Calculated properties

hexagonal ScTiNi4Ga2 in #187, V(Sc)^{0} defect, 32-atom cell, from the pure elements by PBEsol → E_form 4.29 eV
rhombohedral MgHfN2 in #166, (10-10) surface plane, 5.5 Å film by PBEsol → work function 4.25 eV
triclinic ordered Hf0.5Zr0.5Se3 in #2 by r2SCAN+rVV10 → cell volume per atom 23.8 Å³ per atom
tetragonal NiCu2Zn3 in #123 by PBEsol → cell volume per atom 12.0 Å³ per atom